Formula, Symmetry, System, Theory, Remark, Formation energy per atom [eV atom⁻¹], experiment
Fe₅Ni, P3̄m1, -, revTPSS, doubtful: it includes the strain energy of another functional's geometry, 0.1, -
Re₃Co₃Pt₂, Amm2, -, DFT (PBEsol), -, 0.0, -
GaB₇N₄As₄, Pmm2, -, rev-vdW-DF2, -, -0.1, -
ordered MoGe₀.₅Si₁.₅, Aem2, -, SCAN, doubtful: it includes the strain energy of another functional's geometry, -0.4, -
W3Mo5N8, C2/m, -, PET-OMat-S (machine-learned potential), -, -0.4, -
PbGeAs₂, R3m, -, revPBE+D3(BJ), -, 0.2, -
HfGeSi₄Sb₈, I4̄, -, DFT (PBEsol), -, 0.2, -
SiC, P6₃/mmc, -, DFT (PBEsol), -, 0.4, "SiC (β, cubic, F-43m): formation enthalpy -65.3 kJ/mol, or -0.338 eV/atom (298 K)"
Ta6CN2, P-31m, P-31m order with 33% unlike pairs, rSCAN, doubtful: it includes the strain energy of another functional's geometry, -1.0, -
CdZn₅S₃Se₃, Cm, -, DFT-LDA, -, -0.7, -
Ge2Si5, Imma, -, PET-OMat-S (machine-learned potential), -, 0.0, -
InSn, R3̄m, -, MACE-MPA-0 (machine-learned potential), -, 0.0, -
ordered RbIn₀.₅Ga₀.₅Se₂, I4̄2m, -, DFT (PBEsol), -, -0.9, -
GeSb₂S₄, R3m, -, r2SCAN+rVV10, doubtful: the reference from which the result counts may be unsound, -0.3, -
Ti₇Ag₃Al₄, P4mm, -, MACE-MPA-0 (machine-learned potential), -, -0.2, -
LiAgClBr, P4/mmm, -, DFT (PBEsol), -, -1.1, -